DFT results

At the LDA level, LaPbO₂Cl (space group P2₁/m, no. 11) (remark: doubtful: it includes the strain energy of another functional's geometry) shows a heat of formation of -2.61 eV per atom.
At the LDA level, TaV2S5Se (space group P3m1) (remark: doubtful) shows a heat of formation of -1.05 eV per atom.
According to r²SCAN, Zn₂As₃Br (space group C2/c, no. 15) has a heat of formation of -0.43 eV per atom.
According to PBEsol, ordered In₀.₆₂₅Ga₀.₃₇₅P (space group R3m, no. 160) has a heat of formation of -0.25 eV per atom.
At the BEEF-vdW level, In4SSeTe4 (space group Pm) shows a heat of formation of -0.31 eV per atom.
According to vdW-DF-cx, Rb2KIrO6 (space group Fm-3m) has a heat of formation of -1.28 eV per atom.
At the SevenNet-0+D3(BJ) (machine-learned potential) level, BiTaO₄ (bismuth tantalate) (space group Cmc2₁, no. 36) shows a heat of formation of -2.32 eV per atom.
According to HSE06, KPN₂ (space group Fd-3m, no. 227) has a heat of formation of -0.55 eV per atom.